Simulation summary

We ran CCSD(T)//ωB97X-D3(BJ) on the vapor-phase elimination of atomic F from WF₂Cl₄ to give WFCl₄ (remark: not checked against measurements; some of this molecule's thresholds have a large triples correction) and found that its bond dissociation energy at 0 K is 3.89 eV. We ran PBE0-D3(BJ)//ωB97X-D3(BJ) on the gas-phase dissociation Zr(OMe)4(NHMe2) → Zr(OMe)3(NHMe2) + OCH3 (remark: not checked against measurements) and found that its bond dissociation energy at 0 K is 4.60 eV.